crystal & symmetry & case & theory & remark & result \\
\hline
zircon-type HfSiO4 & - & B_Si–F_O, charge +1, spin 1/2, about Cs symmetry, nucleus: O with 1 B at 1.35 Å and 2 Hf at 2.19 to 2.31 Å, 2.41 Å from the atom with the most spin, mean of 2 alike & r2SCAN on HSE06 geometries & - & quadrupole coupling eQVzz/h of ¹⁷O -2.82 MHz; net spin on the atom (in its Voronoi cell) 0.096 electrons \\
ZrSiO4 & I41/amd & Al on Si's site, charge +1, spin 1, about C2 symmetry, nucleus: O with 1 Si at 1.63 Å and 2 Zr at 2.12 to 2.34 Å, 2.79 Å from the atom with the most spin, mean of 2 alike & r2SCAN on HSE06 geometries & a lower, rearranged state exists & quadrupole coupling eQVzz/h of ¹⁷O 2.63 MHz; net spin on the atom (in its Voronoi cell) 0.044 electrons \\
monoclinic ZrO2 & P21/c & C_O–Cl_O, charge -2, spin 1/2, on the O site with 4 Zr at a mean 2.21 Å and the O site with 3 Zr at a mean 2.09 Å, about C1 symmetry, nucleus: O with 4 Zr at 2.15 to 2.28 Å, 3.75 Å from the atom with the most spin & r2SCAN on HSE06 geometries & the sign means little, as η is near 1 & quadrupole coupling eQVzz/h of ¹⁷O -0.38 MHz \\
α-Al2O3 & R-3c & La_Al–Zr_Al, charge +2, spin 1/2, about C1 symmetry, nucleus: O with 4 Al at 1.88 to 2.24 Å and 1 O at 2.09 Å, with the most spin & r2SCAN on HSE06 geometries & - & quadrupole coupling eQVzz/h of ¹⁷O -6.96 MHz; net spin on the atom (in its Voronoi cell) 0.456 electrons \\
hexagonal La2O3 & P-3m1 & Al_La–Ge_La, charge 0, spin 1/2, about C1 symmetry, nucleus: O with 1 Ge at 1.80 Å and 3 La at 2.55 to 2.71 Å, 1.8 Å from the atom with the most spin, mean of 2 alike & r2SCAN on HSE06 geometries & this charge is never the stable one & quadrupole coupling eQVzz/h of ¹⁷O -5.06 MHz; net spin on the atom (in its Voronoi cell) 0.101 electrons \\
HfO2 & Pca21 & Ta_Hf–Y_Hf, charge +1, spin 1/2, about C1 symmetry, nucleus: O with 2 Hf at 2.11 to 2.15 Å, 1 Y at 2.37 Å and 1 O at 2.38 Å, with the most spin & r2SCAN on HSE06 geometries & the electron may be partly the host's own & quadrupole coupling eQVzz/h of ¹⁷O -9.40 MHz; net spin on the atom (in its Voronoi cell) 0.572 electrons \\
tetragonal GeO2 & - & Cu_Ge center, charge 0, spin 3/2, about Cs symmetry, nucleus: O with 2 Ge at 1.97 to 2.02 Å and 1 Cu at 1.98 Å, 1.98 Å from the atom with the most spin & r2SCAN on HSE06 geometries & - & quadrupole coupling eQVzz/h of ¹⁷O -1.69 MHz; net spin on the atom (in its Voronoi cell) 0.602 electrons \\
ordered Hf0.5Zr0.5O2 & Pc & La_Hf–Y_Zr, polar orthorhombic phase, Hf and Zr in alternate (001) planes, charge -1, spin 1/2, about C1 symmetry, nucleus: O with 1 Hf at 2.02 Å, 1 Zr at 2.15 Å, 1 O at 2.28 Å and 1 La at 2.53 Å, 2.28 Å from the atom with the most spin & r2SCAN on HSE06 geometries & this charge is never the stable one; the defect's images may have set the spin's place & quadrupole coupling eQVzz/h of ¹⁷O -6.11 MHz; net spin on the atom (in its Voronoi cell) 0.390 electrons \\
cubic Y2O3 & Ia-3 & Al on Y's site, charge -1, spin 1/2, on the Y site with 6 O at a mean 2.28 Å, about C1 symmetry, nucleus: O with 4 Y at 2.21 to 2.28 Å, 4.14 Å from the atom with the most spin & PBEsol on HSE06 geometries & the sign means little, as η is near 1 & quadrupole coupling eQVzz/h of ¹⁷O -0.83 MHz \\
rutile (TiO2) & - & Ni_Ti center, charge +2, spin 1, about Cs symmetry, nucleus: O with 1 Ni at 1.85 Å and 2 Ti at 1.95 to 1.98 Å, 2.79 Å from the atom with the most spin, mean of 2 alike & r2SCAN on HSE06 geometries & a lower, rearranged state exists; the ground state is unsure & quadrupole coupling eQVzz/h of ¹⁷O -7.15 MHz; net spin on the atom (in its Voronoi cell) -0.005 electrons \\
monoclinic Ga2O3 & - & Pd_Ga center, charge 0, spin 1/2, on the Ga site with 6 O at a mean 2.00 Å, about C1 symmetry, nucleus: O with 3 Ga at 1.88 to 2.13 Å and 1 Pd at 2.00 Å, 2.0 Å from the atom with the most spin & DD-PBE0 on HSE06 geometries & the sign means little, as η is near 1 & quadrupole coupling eQVzz/h of ¹⁷O -3.15 MHz \\
α-quartz SiO2 & - & S_O–v_Si, charge +1, spin 1/2, about C1 symmetry, nucleus: O with 1 Si at 1.59 Å, 2.07 Å from the atom with the most spin & HSE & this charge is never the stable one; the sign means little, as η is near 1 & quadrupole coupling eQVzz/h of ¹⁷O -5.16 MHz; field-gradient asymmetry η 0.90 \\
MgO & - & Na_Mg–Na_Mg, charge -1, spin 1/2, about C2v symmetry, nucleus: O with 6 Mg at 2.11 to 2.19 Å, 2.64 Å from the atom with the most spin & r2SCAN on HSE06 geometries & HSE06, which gave the structure, may spread the hole too far & quadrupole coupling eQVzz/h of ¹⁷O -3.10 MHz; net spin on the atom (in its Voronoi cell) 0.176 electrons \\
bixbyite In2O3 & Ia-3 & Al_In–Al_In, charge +1, spin 1/2, on the In site with 6 O at a mean 2.18 Å and the In site with 6 O at a mean 2.19 Å, about C1 symmetry, nucleus: O with 1 Al at 2.13 Å, 3 In at 2.17 to 2.22 Å and 1 O at 2.34 Å, 2.34 Å from the atom with the most spin & r2SCAN on HSE06 geometries & - & quadrupole coupling eQVzz/h of ¹⁷O -3.97 MHz; net spin on the atom (in its Voronoi cell) 0.238 electrons \\
rutile SnO2 & P42/mnm & Zn on Sn's site, charge +2, spin 2, about C2v symmetry, nucleus: O with 1 Zn at 2.08 Å and 2 Sn at 2.19 Å, 2.9 Å from the atom with the most spin, mean of 2 alike & r2SCAN on HSE06 geometries & a lower, rearranged state exists & quadrupole coupling eQVzz/h of ¹⁷O -9.16 MHz; net spin on the atom (in its Voronoi cell) 0.704 electrons \\